Computed values

When a S atom occupying a Se lattice site in ordered YTe₀.₅Se₀.₅ [P6₃/mmc] (1 in 8) is calculated with r2SCAN+D3(BJ)-ATM+SOC, the electronic DOS in a window of about ±0.4 eV centered on the Fermi energy is 0.350 states/eV per atom.

We ran DFT (LDA) on a B atom occupying a N lattice site in CNSe₂Y₄ [P2/m] (1 in 4) and found that its electronic DOS in a window of about ±0.4 eV centered on the Fermi energy is 0.201 states/eV per atom.

When a Cd atom occupying a Mg lattice site in InIr₂Mg [Fm-3m] (1 in 8) is calculated with r2SCAN+SOC, the electronic DOS in a window of about ±0.4 eV centered on the Fermi energy is 0.362 states/eV per atom.

When a neutral Rh-on-Bi antisite in MgRh2BiO6 [R3] (40-atom cell) is calculated with vdW-DF-cx (remark: doubtful: the average over energy may be far from the value at the Fermi level itself, and can even change the other way), the electronic DOS in a window of about ±0.4 eV centered on the Fermi energy is 0.344 states/eV per atom.

When a Zn atom occupying a W lattice site in HfSiW [Pnma] (1 in 8) is calculated with DFT (r2SCAN), the electronic DOS in a window of about ±0.4 eV centered on the Fermi energy is 0.367 states/eV per atom.

We ran DFT (r2SCAN) on a neutral Zr-on-Co antisite defect in Co₄MgZr [F-43m] (24-atom cell) and found that its electronic DOS in a window of about ±0.4 eV centered on the Fermi energy is 0.816 states/eV per atom, its spin polarization near E_F is -41.01 %, its M_tot per cell is 17.91 μ_B and its max. atomic spin moment m_s is 1.649 μ_B.

When a Se atom occupying an As lattice site in ordered InP₀.₅As₀.₅ [P4/mmm] (1 in 8) is calculated with DFT (PBEsol), the electronic DOS in a window of about ±0.4 eV centered on the Fermi energy is 0.508 states/eV per atom.

We ran r2SCAN+D3(BJ)-ATM on a neutral Hf vacancy (site 5 of 6) in Hf6NbC4N3 [Cm] (42-atom cell) (remark: doubtful: the cells may differ in a second way, such as a distortion that only some of them made, so their differences needn't come from the stated change) and found that its electronic DOS in a window of about ±0.4 eV centered on the Fermi energy is 0.190 states/eV per atom.